Task: estimate the r2SCAN meta-GGA result for SrBiO₃ (strontium bismuth oxide) (space group P2₁/c) (under biaxial strain of +4.5% in the (001) plane, other dimensions fixed).
Answer: average in-plane stress (σxx + σyy)/2 (tensile > 0) 10.63 GPa